DFT results

formula	system	method	remark	anharmonic frequency (Morse estimate) [cm-1]
β-Si3N4(0001) with 6.0 NH2/nm² and 6.0 NH/nm²	band of the symmetric N-H stretch of hydrogen-bonded NH2 bonded to Si (the higher in wavenumber of 2 such; 2 modes per cell) at the reacting site after the step N-MoF5* + N2H4 → N-MoF4(NHNH2)* + HF (earlier: MoF6 binds at N-H and loses F as HF; one surface proton had also moved), 1.5 nm² supercell	r2SCAN+rVV10	such values missed their lab check in r2SCAN+rVV10; the product may have lower forms; rough for a hydrogen-bonded group	3359